DFT results

amorphous In-Ga-Zn oxide (In:Ga:Zn = 1:4:1), Zn atom (bonded to 4 O at 1.88 to 2.10 Å), defect-free, quenched sample 3 by HSE06 on r2SCAN geometries (remark: such values missed their lab check; a learned potential made the glass) => quadrupole coupling C_Q of ⁶⁷Zn 23.9 MHz
Ti replacing Co at the coincident-site interface formed by Si-terminated CoSi$_{2}$(111) and Ta-terminated WC-type TaN(0001), Γ = 1/0.86 atoms/nm², 7:12 interface supercell, twisted by 10.9°, TaN lattice strained -2.2% and -2.2% by r2SCAN meta-GGA (remark: not checked against measurements; an idealized interface, with no sites tried inside the TaN) => segregation energy from its most stable form, off the lattice sites beside an empty Co site, in bulk CoSi2 (negative if bound) (most stable site) -0.71 eV
TiAl (space group P4/mmm), L10 structure, in compression along [001], other stresses relaxed by r2SCAN meta-GGA => strain energy (at 0.8% compressive strain) 0.4 meV/atom, strain energy (at 2% compressive strain) 2.5 meV/atom, strain energy (at 4% compressive strain) 9.7 meV/atom, strain energy (at 6% compressive strain) 20.5 meV/atom, strain energy (at 8% compressive strain) 34.8 meV/atom, strain energy (at 10% compressive strain) 52.6 meV/atom
OsAl (space group Pm$\bar{3}$m), free-standing [110] nanowire (d = 0.8 nm), wire stoichiometry Al$_{8}$Os$_{8}$, 16 atoms in the 1D unit cell by r2SCAN meta-GGA (remark: this method missed its lab check on elements' work functions; partly reconstructed from the ideal cut; magnetic here, unlike the bulk, perhaps spuriously) => work function 4.31 eV
an O vacancy holding one H in amorphous In-Si oxide (In:Si = 14:1), charge +1, with H bonded to In at 1.80 Å, and 2.93 Å from the nearest O by r2SCAN meta-GGA (remark: a learned potential made the glass; this method's wavenumbers just missed their lab check) => highest harmonic wavenumber of H 1429 cm-1, Bader charge of H -0.43 e
α-cristobalite SiO2(101) with 4.9 single silanols per nm², band of the antisymmetric Mo-Cl stretch of Cl bonded to Mo (the lower in wavenumber of 2 such; one mode per cell) at the reacting site before the step O-MoCl4* + AlEt3 → O-MoEtCl3* + AlEt2Cl (earlier: MoCl5 binds at O-H and loses Cl as HCl), 1.6 nm² cell by r2SCAN+rVV10 => mean length of the stretching bonds 2.293 Å, Cartesian force constant between the bond's two atoms (along the bond) 11.0 eV/Å²
the gas-phase oxidative addition RhCl(PF3) + HBr → RhHBrCl(PF3) by ωB97X-D3(BJ) => Hirshfeld charge on the Rh in the product 0.33 e
WSi$_{2}$ (space group I4/mmm), additional atom of indium, kick-out configuration on an Si site by r2SCAN meta-GGA => magnetic moment of In 0 μB, relaxation volume 27.9 Å³, shortest In-Si distance 2.58 Å, shortest In-W distance 2.69 Å